Calculated properties

Formula, System, Functional, Remark, Shortest P–B interatomic distance [Å], k_stretch(P–B) for the nearest B [eV/Å²]
cubic boron nitride, "B-site P (P_{B}), neutral", HSE06, "from a small supercell, whose images affect the defect strongly", 1.87, 16.7